crystal & case & functional & remark & relative contribution of the named vibration to the band [%] \\
\hline
low-cristobalite SiO$_{2}$(101) (single-silanol coverage: 4.9 nm⁻²) & band of the torsion of OH bonded to Hf (the higher in wavenumber of 2 such; one mode per cell) at the reacting site after the step O-Hf(C5H5)(NMe2)(OH)* + H2O → O-Hf(C5H5)(OH)2* + HNMe2 (earlier: HfCp(NMe2)3 binds at O-H and loses NMe2 as HNMe2, then H2O replaces the grafted group's NMe2 with OH, releasing HNMe2), 1.6 nm² surface cell & r²SCAN+rVV10 & the product may have lower forms; less sure, as it couples to atoms that were held & 77 \\